Compound & Space group & System & Theory & Remark & Result \\
\hline
cubic Au & Fm-3m, #225 & free-standing 0.71 nm thick (111) film, 3 atomic layers thick, top surface covered by an ordered nitrogen overlayer at 6.8 atoms nm⁻², T = 300 K, current ∥ [10-1] & DFT (r2SCAN) & not checked against measurements; the adsorbed layer is unstable against desorbing as molecules & ballistic conductance per width 4.55 G₀/nm; ballistic conductance per cross-sectional area 0.494 ×10¹⁵ S/m²; ratio to the bulk's ballistic conductance per area 0.547; ratio to the bulk's conductivity (at the same constant relaxation time) 0.303; ratio to the clean film's ballistic conductance (along the same crystal direction) 0.511 \\
clean α-Al$_2$O$_3$(0001) & - & Cl atom (in Cl3Si; bonded to Si, and to Al of the surface; one of 2 alike) of the adsorbed product of the step SiCl3* → SiCl2* + Cl* (earlier: Si2Cl6 dissociates at its bond to SiCl3; SiCl3 = trichlorosilyl), adsorbed at an areal density of 0.73/nm² & r2SCAN ΔSCF on r2SCAN+rVV10 geometries & not checked against measurements; the product may have lower forms & core-level Cl 2p3/2 binding-energy shift (relative to Cl bonded to Si in gaseous Si2Cl6) -2.09 eV; initial-state part of the Cl 2p3/2 shift (relative to Cl bonded to Si in gaseous Si2Cl6) -0.89 eV; final-state (screening) part of the Cl 2p3/2 shift (relative to Cl bonded to Si in gaseous Si2Cl6) -1.20 eV \\
GaN(0001), with three F for every four top Ga atoms & - & etch step *GaF2 + HCl(g) → *GaF2-Cl + H (on 1 N), where Cl is shared with Ga and Ga (HCl splitting its H-Cl bond), 1.05 nm² cell & r2SCAN+rVV10 & not checked against measurements; other bonds change too; the polar slab has an unscreened field & reaction energy (from the separated reactants to the product) -1.02 eV \\
single chlorine adatom on a bare RuO$_2$(110) surface & - & - & rev-vdW-DF2 & - & distance to the nearest Ru atom (at the easiest hop's saddle) 2.42 Å; height above the clean surface's outermost atom (at the easiest hop's saddle) 0.95 Å; Bader charge (at the easiest hop's saddle) -0.44 e; magnitude of its Hirshfeld spin moment (at the easiest hop's saddle) 0.00 μB \\
polar orthorhombic ZrO$_2$ (space group Pca2_1) with 3.12% of the cations replaced by La and 1.56% of the anions replaced by H & - & fully relaxed, one Zr$_{31}$LaO$_{63}$H special quasirandom structure (SQS), single-domain, x_1 along the long axis and x_3 along P, with P referenced to fluorite & DFT (r2SCAN) & not checked against measurements & piezoelectric constant d33 -2.0 pm/V; piezoelectric constant d31 -4.1 pm/V; piezoelectric constant d32 -2.8 pm/V; piezoelectric constant d15 -4.0 pm/V; piezoelectric constant d24 8.1 pm/V; piezoelectric constant d33,f of a clamped film (along c) -4.03 pm/V \\
Si–Si bond cleavage in the SiGe cluster model Si(OH)$_3$-Si(SiH$_3$)(GeH$_3$)$_2$ by HF$_2$⁻ in aqueous solution & - & explicit solvation by 3 further H2O, 1 mol dm⁻³ etchant, by an associative mechanism & r2SCAN-D4/SMD//B3LYP-D4 & this method missed its lab check & Gibbs energy of the product complex relative to the separated reactants (25 °C) -98.5 kJ/mol \\
α-cristobalite SiO2(101) with 4.9 single silanols per nm² & - & O atom (in C3H9O4Si; bonded to O and Si) of the adsorbed product of the step O-SiHMe(OEt)* + O3 → O-SiH(OEt)(OOOMe)* (earlier: SiHMe(OEt)2 binds at O-H and loses OEt as EtOH), coverage 0.61 per nm² & PBEsol ΔSCF on r2SCAN+rVV10 geometries & its lab check passed, but had no case like this; the product may have lower forms; less sure, as electrons probably drifted into a level that the hole pulls down & core-level O 1s binding energy (from the vacuum level of the adsorbate-free surface, calibrated to one measured line) 538.29 eV; core-level O 1s binding-energy shift (relative to the substrate's own line) 0.35 eV \\
gas-phase abstraction pathway from Hf(CH$_3$O)$_4$ + F to Hf(CH$_3$O)$_3$(HCHO) + HF & - & - & r2SCAN-D4//ωB97X-D3(BJ) & the same calculation in ωB97M-V missed its lab check on transition metals' reaction enthalpies & reaction enthalpy at 298 K -182.4 kJ/mol \\
aqueous cleavage of the Si-H bond of SiH-H on an edge of a ten-atom cage cut from silicon and capped with H, as on a (100) face (a cluster model of silicon) by water (helped by NH3) & - & explicit solvation by 3 further H2O, 1 mol dm⁻³ etchant, by an associative mechanism & ωB97M-V/SMD//B3LYP-D4 & this method missed its lab check & Gibbs energy of the reactant complex relative to the separated reactants (25 °C) 27.0 kJ/mol; Gibbs energy of the first transition state relative to the separated reactants (Si-O forms and H transfer, 25 °C) 79.3 kJ/mol; Gibbs energy of the intermediate relative to the separated reactants (adduct, 25 °C) 55.8 kJ/mol; Gibbs energy of the second transition state relative to the separated reactants (Si-H breaks and H transfer, 25 °C) 95.7 kJ/mol; Gibbs energy of the product complex relative to the separated reactants (25 °C) -25.4 kJ/mol \\
tetragonal HfSiO$_4$ & I4$_1$/amd, #141 & O vacancy paired with Ti substituting for Hf, charge -1, spin 1/2, about Cs symmetry, nucleus: Hf with 7 O at 2.09 to 2.27 Å, 3.63 Å from the atom with the most spin & hybrid DFT (HSE06) & - & net spin on the atom (in its Voronoi cell) -0.001 electrons \\
the aqueous cleavage of the Si-N bond of Si(NH2)3-NH2 (a cluster model of silicon nitride) by HF & - & no further explicit waters, etchant at 1 mol/L, associative path & ωB97M-V/SMD//B3LYP-D4 & this method missed its lab check; ωB97M-V's Si-N barriers are far below those from measured etch rates & gas-phase electronic part of the Gibbs energy barrier at 25 °C 53.4 kJ/mol; continuum solvation part of the Gibbs energy barrier at 25 °C -33.5 kJ/mol; zero-point part of the Gibbs energy barrier at 25 °C 9.9 kJ/mol; thermal enthalpy part of the Gibbs energy barrier at 25 °C -1.4 kJ/mol; entropic (-TΔS) part of the Gibbs energy barrier at 25 °C 3.7 kJ/mol \\
gaseous B(OiPr)3 & - & name: triisopropoxyborane & binary-encounter-Bethe (BEB) theory on G0W0 levels//ωB97X-D3(BJ) & this method missed its lab check & peak total electron-impact ionization cross section 32.9 Å² \\
SiH$_2$Cl adsorbed at 4.8 CH$_3$ nm⁻² precoverage on the Si-terminated tetragonal WSi$_2$(112) surface & - & surface cell area 1.24 nm² & r2SCAN+rVV10//rev-vdW-DF2 & the same calculation in rev-vdW-DF2 missed its lab check on clean surfaces; the surface itself rearranges; the layer rearranges into a higher form than its reference, and a lower one may exist & formation energy (against SiH4(g), HCl(g) and H2(g)) -0.94 eV; change in adsorption energy from the clean surface (positive if weaker) 0.87 eV \\
hydroxylated monoclinic HfO$_2$(001) surface (7.6 bridging OH/nm²) & - & Zr atom (in C9H17N2Zr; bonded to H, 2 N and 6 C, and to 3 O of the surface) of the adsorbed product of the step O-H* + ZrCp(NMe2)3 → O-Zr(C5H5)(NMe2)2* + HNMe2, adsorbed at an areal density of 0.95/nm² & r2SCAN ΔSCF on r2SCAN+rVV10 geometries & its lab check passed, but had no case like this; its calibration, in a metal, may not carry over; the product may have lower forms; less sure for a transition metal in a compound & core-level Zr 3d5/2 binding energy (from the vacuum level of the adsorbate-free surface, calibrated to one measured line) 186.48 eV \\
reaction Ru(C6H6)(chd)* → Ru(chd)* + C6H6* on Ru(10-15) precovered with 11.8 H per nm² & - & 1.69 nm² cell, chd: 1,3-cyclohexadiene & RPBE//rev-vdW-DF2 & an adsorbate's ring lies on the surface, and has nearly left its metal; the reactant is unbound in this method, so this means little & activation barrier from the adsorbed reactant 0.38 eV \\
reaction SiHCl$_3$* → SiHCl$_2$* + Cl* on Si-terminated CoSi$_2$(111) precovered with 1.3 iPr-amd per nm² & - & 1.49 nm² cell, iPr-amd: N,N'-diisopropylacetamidinate & harmonic transition-state theory on r2SCAN+rVV10//rev-vdW-DF2 & the same calculation in rev-vdW-DF2 missed its lab check on clean surfaces' barriers & log10 of the forward rate constant in s⁻¹ (200 °C) 2.1; log10 of the forward rate constant in s⁻¹ (300 °C) 3.8; log10 of the forward rate constant in s⁻¹ (400 °C) 5.0; log10 of the backward rate constant in s⁻¹ (300 °C, per site at unit coverages) -6.7; log10 of the reaction probability per collision from the gas (300 °C, if the layer doesn't block it) -9.0 \\
Ge & - & substitutional Nb, net charge +1, off-centre Nb in the optimised geometry, akin to an interstitial with an adjacent vacancy & PBEsol (partly with r2SCAN force constants) + T-matrix & not checked against measurements; rough, as its electronic state depends on the k-points; the host's gap nearly or wholly closes in this functional; rough, as an atom is too loosely held to be harmonic; the force constants are rough; sensitive to a small gap between the defect's levels & lowest resonant phonon-scattering frequency (sharp or broad, from the scattering phase shifts) 0.99 THz \\
hexagonal SiC & P6$_3$mc, #186 & B4 structure, fully relaxed (pure) shear in the (10-10)[-12-10] system & DFT (r2SCAN) & - & strain normal to the plane (at 1.4% shear strain) 0.0 %; strain normal to the plane (at 3.5% shear strain) 0.1 %; strain normal to the plane (at 7% shear strain) 0.4 %; strain normal to the plane (at 10.5% shear strain) 0.8 %; strain normal to the plane (at 14% shear strain) 1.4 %; strain normal to the plane (at 17.5% shear strain) 2.1 % \\
amorphous Ga-Zn-O with Ga:Zn = 2:1 & - & Ga atom (bonded to 4 O; 3.78 Å from the defect) at an O vacancy with one H 3.5 Å away (charge -1; as H on metal; the missing O was bonded to 2 Ga and 1 Zn; the metals nearest to the vacant site are Ga at 1.3 Å, Ga at 1.8 Å, Zn at 2.1 Å, Ga at 3.2 Å and Ga at 3.5 Å) & LAK on r2SCAN geometries & such values missed their lab check; a learned potential made the glass; metals trap two of the electrons; the sign means little, as η is near 1 & quadrupole coupling C_Q of ⁷¹Ga -14.3 MHz \\
amorphous 3:1:2 indium-gallium-zinc oxide & - & O atom (bonded to 3 In and 1 Ga; to 2 In and 1 Ga without the defect; 2.79 Å from the defect) at interstitial H (charge -1; as a hydroxyl; nearest metals Ga at 2.3 Å, Zn at 2.5 Å, In at 2.6 Å, In at 2.8 Å and Zn at 2.8 Å) & LAK on r2SCAN geometries & such values missed their lab check; a learned potential made the glass; it may ionize in a larger cell; metals trap two of the electrons, and in HSE06 such forms are almost never as stable as charge +1 & quadrupole coupling C_Q of ¹⁷O -2.94 MHz \\
MgO (magnesium oxide) & - & Ga substituting for Mg paired with B substituting for Mg, charge +1, spin 1/2, about Cs symmetry, nucleus: O with 1 B at 1.53 Å and 5 Mg at 2.09 to 2.39 Å, 1.53 Å from the atom with the most spin & r2SCAN on HSE06 geometries & this charge is never the stable one & quadrupole coupling eQVzz/h of ¹⁷O -4.25 MHz; net spin on the atom (in its Voronoi cell) 0.043 electrons \\
substitutional Mg on the Ir site at the Σ3 (111)[1-10] symmetric tilt grain boundary of CsCl-type IrAl & - & A = 0.62 nm² per solute & DFT (r2SCAN) & not checked against measurements & segregation energy from a substitutional site in bulk IrAl (negative if bound) (most stable site) -0.85 eV \\
one Cs atom on suspended single-layer h-BN with a 21.8° tilt GB made of 5-7 rings, N-N bonded & - & - & HSE06+rVV10 on r2SCAN+rVV10 geometries & not checked against measurements & barrier to pass through the sheet from its deepest site 9.98 eV \\
amorphous 2:1:3 indium-gallium-zinc oxide & - & In atom (bonded to 6 O; 3.15 Å from the defect) (the higher in shift of 2 such) at interstitial H (charge -1; as a hydroxyl; nearest metals Zn at 2.5 Å, In at 2.7 Å, Zn at 2.7 Å, Zn at 2.8 Å and In at 3.1 Å) & DFT (r2SCAN) & not checked against measurements; a learned potential made the glass; metals trap two of the electrons, and in HSE06 such forms are almost never as stable as charge +1; includes a lasting rearrangement of the glass; without the cell's charged background, about 0.2 eV higher per unit of positive charge; with the core hole its sign may differ & initial-state In 1s binding-energy shift (relative to its element's mean in the defect-free film) -0.25 eV; initial-state In 1s binding-energy shift (relative to the same atom without the defect) 0.06 eV \\
interstitial hydrogen close to the interface of a-HfO$_2$ on 1L MoS$_2$ & - & 0.4 Å into the monolayer MoS2 from interface 2, bonded to 1 O at charge +1, bonded to 1 S at charge -1, Fermi level at the VBM of monolayer MoS2, against H2 molecules & HSE06+D3(BJ) & one site in one model; not checked against measurements & formation energy (charge +1) -2.83 eV; formation energy (charge 0) 1.46 eV; formation energy (charge -1) 3.19 eV \\
Cl loss from Al(CH$_3$)$_2$Cl* to give Al(CH$_3$)$_2$* and Cl* on the Al-terminated (110) facet of Al$_3$Ta already carrying 8.6 C adatoms per nm² & - & surface cell area 1.4 nm² & harmonic transition-state theory on optB88-vdW//rev-vdW-DF2 & the same calculation in rev-vdW-DF2 missed its lab check on clean surfaces' barriers; the surface itself rearranges; an adsorbed state may be short-lived; it may split as it lands; the layer has a lower arrangement that the search missed; may include a further rebuilding of the surface; further bonds break past the saddle & log10 of the forward rate constant in s⁻¹ (200 °C) 7.8; log10 of the forward rate constant in s⁻¹ (300 °C) 8.7; log10 of the forward rate constant in s⁻¹ (400 °C) 9.4 \\
N vacancy near the interface of SiO$_2$ on the polar faces of GaN & - & 3.9 Å into the GaN from interface 1, the Ga face, (0001), of GaN against SiO2, total charge +1, reaction: the N vacancy + H2 → 2 H on its cations & HISS & one path at one site in one model; the H2 is bound to the site; not checked against measurements & forward barrier 0.13 eV \\
gas-phase conversion of SiH$_2$I$_2$ to SiH$_2$INHC(CH$_3$)$_3$ via protonolysis by (CH$_3$)$_3$CNH$_2$ with release of HI & - & - & transition-state theory with Eckart tunneling on PBE0-D3(BJ)//ωB97X-D3(BJ) & the same calculation in ωB97M-V missed its lab check on rates & log10 of the rate constant in cm³ molecule⁻¹ s⁻¹ (100 °C, high-pressure limit) -14.4; log10 of the rate constant in cm³ molecule⁻¹ s⁻¹ (200 °C, high-pressure limit) -14.6; log10 of the rate constant in cm³ molecule⁻¹ s⁻¹ (300 °C, high-pressure limit) -14.7; log10 of the rate constant in cm³ molecule⁻¹ s⁻¹ (400 °C, high-pressure limit) -14.8 \\
the reaction COOH* → CO* + OH* on Al/Cu-terminated η2-CuAl(001) (axes b < c < a) & - & - & rev-vdW-DF2 & this method missed its lab check & activation barrier from the adsorbed reactant 0.64 eV \\
the reaction Si2H6* → 2 SiH3* on Ni/Si-terminated NiSi(111) precovered with 1.9 (Cp) per nm² & - & 1.54 nm² cell & optB88-vdW//rev-vdW-DF2 & the same calculation in rev-vdW-DF2 missed its lab check on clean surfaces' barriers; only an estimate, as no saddle converged; it binds differently on the clean surface; the clean surface's cell may differ in width & energy of the transition state less that on the clean surface, both relative to the gas -0.20 eV \\
amorphous 3:1:1 indium-gallium-zinc oxide & - & O atom (bonded to 1 In and 2 Ga; 3.96 Å from the defect) at an O vacancy (charge 0; the missing O was bonded to 2 In and 1 Ga; nearest metals In at 1.6 Å, Ga at 1.7 Å, In at 2.2 Å, In at 3.1 Å and Zn at 3.5 Å) & LAK on r2SCAN geometries & such values missed their lab check; a learned potential made the glass & quadrupole coupling C_Q of ¹⁷O 3.25 MHz \\
InP (indium phosphide) & - & P on the In site paired with P on the In site, charge -1, spin 1/2, about C1 symmetry, nucleus: In with 4 P at 2.55 to 2.58 Å, 3.83 Å from the atom with the most spin & hybrid DFT (HSE06) & this charge is never the stable one; the isotropic part lacks core polarization & isotropic ¹¹⁵In hyperfine coupling a 182 MHz; axial ¹¹⁵In hyperfine coupling b (A∥ = a + 2b) 5.86 MHz \\